| compound | system | method | remark | share of the named motion in the band [%] |
|---|---|---|---|---|
| Ge(100)-(2×1), with one H on each dimer atom | band of the skeletal bend at N bonded to two C and Ge (mixed with the motion of the slab's own bonds; skeletal bend at Ge bonded to three Ge and N; the lower in wavenumber of 2 such; one mode per cell) at the reacting site after the step Ge-H* + Hf(NEtMe)4 → Ge-NEtMe* + HfH(NEtMe)3, 1.3 nm² cell | r²SCAN+rVV10 | the product may have lower forms | 26 |
| clean Ru(0001) surface | band of the skeletal bend at CH bonded to two C and Ru (mixed with the bend of CH bonded to two C and Ru; skeletal bend at Ru bonded to two C and 9 Ru; the higher in wavenumber of 2 such; one mode per cell) at the reacting site after the step C5H5* → C5H4* + H* (earlier: Cp is adsorbed alone), computational cell 1.0 nm² in area | r²SCAN+rVV10 | the product may have lower forms | 55 |
| α-cristobalite SiO2(101) with 4.9 single silanols per nm² | band of the bend of OH bonded to Si (mixed with the Si-O stretch of OH bonded to Si; motion of the slab's own bonds; the higher in wavenumber of 2 such; one mode per cell) at the reacting site before the step O-MoCl4* + BEt3 → O-MoEtCl3* + BEt2Cl (earlier: MoCl5 binds at O-H and loses Cl as HCl), 1.6 nm² cell | r²SCAN+rVV10 | - | 58 |
| ($\bar{1}$11)-oriented monoclinic HfO$_{2}$ with a bare surface | band of the Si-O stretch of O bonded to two Hf and Si (mixed with the skeletal bend at Si bonded to three C and O; one mode per cell) at the reacting site after the step SiMe3(NMe2) → SiMe3* + NMe2*, computational cell 1.3 nm² in area | r²SCAN+rVV10 | the product may have lower forms | 59 |